At the PBE0-D3(BJ)//ωB97X-D3(BJ) level, the gas-phase dissociative ionization e⁻ + α-terpinene → C10H15 (SMILES C[C](C)C1=CC=C(C)CC1) + H⁺ + 2 e⁻ (parent molecule: 1-isopropyl-4-methyl-1,3-cyclohexadiene) shows a reaction threshold energy from thermochemistry at 0 K of 16.67 eV.

At the ωB97M-V//ωB97X-D3(BJ) level, dissociative ionization of gaseous Ge(OH)2 to Ge(OH)⁺ + OH + 2e⁻ by electron impact (remark: not checked against measurements) shows a reaction threshold energy from thermochemistry at 0 K of 11.29 eV.

According to ωB97M-V//ωB97X-D3(BJ), loss of a neutral Mo atom on electron ionization of gaseous Mo(C2H4) to leave C2H4⁺ and 2 free electrons (remark: not checked against measurements) has a reaction threshold energy from thermochemistry at 0 K of 10.94 eV.

At the ωB97M-V//ωB97X-D3(BJ) level, the gas-phase dissociative ionization e⁻ + Ta(NtBu) → Ta + NtBu⁺ (rearranged) + 2 e⁻ (remark: not checked against measurements; unsure, as CCSD(T) disagrees; an atom's spin-orbit lowering may be too small) shows a reaction threshold energy from thermochemistry at 0 K of 11.51 eV.

At the ωB97M-V//ωB97X-D3(BJ) level, F atom elimination from GeF3(OH) upon gas-phase electron capture to leave the GeF2(OH)⁻ anion (remark: not checked against measurements) shows a reaction threshold energy from thermochemistry at 0 K of 1.90 eV.

At the PBE0-D3(BJ)//ωB97X-D3(BJ) level, the gas-phase dissociative ionization e⁻ + ZnCl2(NCMe) → ZnCl2 + MeCN⁺ + 2 e⁻ (NCMe: acetonitrile) (remark: not checked against measurements) shows a reaction threshold energy from thermochemistry at 0 K of 12.41 eV.

At the B2GP-PLYP-D3(BJ)//ωB97X-D3(BJ) level, the gas-phase dissociative electron attachment e⁻ + HfCp2(OMe) → HfCp(OMe) + Cp⁻ (remark: not checked against measurements) shows a reaction threshold energy from thermochemistry at 0 K of 2.70 eV.

At the ωB97M-V//ωB97X-D3(BJ) level, the gas-phase ion-pair formation e⁻ + SbEt → Sb⁻ + C2H5⁺ + e⁻ (remark: not checked against measurements) shows a reaction threshold energy from thermochemistry at 0 K of 8.87 eV.

At the B2GP-PLYP-D3(BJ)//ωB97X-D3(BJ) level, SiFI⁺ formation from gas-phase SiFI2 (e⁻ + SiFI2 → SiFI⁺ + I + 2e⁻) (remark: not checked against measurements) shows a reaction threshold energy from thermochemistry at 0 K of 10.79 eV.

According to B2GP-PLYP-D3(BJ)//ωB97X-D3(BJ), the gas-phase dissociative ionization e⁻ + WOCl4(OH2) → WCl4(OH2) + O⁺ + 2 e⁻ (remark: not checked against measurements) has a reaction threshold energy from thermochemistry at 0 K of 19.97 eV.

At the B2GP-PLYP-D3(BJ)//ωB97X-D3(BJ) level, the gas-phase dissociative ionization e⁻ + AlCl(NMe2)2 → Al(NMe2)2 + Cl⁺ + 2 e⁻ (remark: not checked against measurements) shows a reaction threshold energy from thermochemistry at 0 K of 18.10 eV.

At the r2SCAN-D4//ωB97X-D3(BJ) level, the gas-phase dissociative electron attachment e⁻ + InMe2(CH2SiMe3) → InMe(CH2SiMe3)⁻ + CH3 (remark: not checked against measurements) shows a reaction threshold energy from thermochemistry at 0 K of 1.02 eV.

At the ωB97M-V//ωB97X-D3(BJ) level, the gas-phase dissociative ionization e⁻ + CoCp(CO)2 → CoCp(CO)⁺ + CO + 2 e⁻ (remark: not checked against measurements; unsure, as CCSD(T) disagrees; the double hybrid and the other functionals disagree; a ground state's spin is unsure) shows a reaction threshold energy from thermochemistry at 0 K of 8.30 eV.

According to CCSD(T)//ωB97X-D3(BJ), the gas-phase dissociative ionization e⁻ + RuMeCl3 → RuMeCl2 + Cl⁺ + 2 e⁻ (remark: not checked against measurements; some of this molecule's thresholds have a large triples correction; a ground state's spin is unsure) has a reaction threshold energy from thermochemistry at 0 K of 15.39 eV.

According to B2GP-PLYP-D3(BJ)//ωB97X-D3(BJ), the reaction S(NH2)2(g) + e⁻ → H2NS⁺(g) + NH2⁻(g) + e⁻ (remark: not checked against measurements) has a reaction threshold energy from thermochemistry at 0 K of 10.50 eV.

At the PBE0-D3(BJ)//ωB97X-D3(BJ) level, the gas-phase dissociative electron attachment e⁻ + Hf(MeCp)Me(OMe) → Hf(MeCp)Me⁻ + OCH3 (remark: not checked against measurements) shows a reaction threshold energy from thermochemistry at 0 K of 4.73 eV.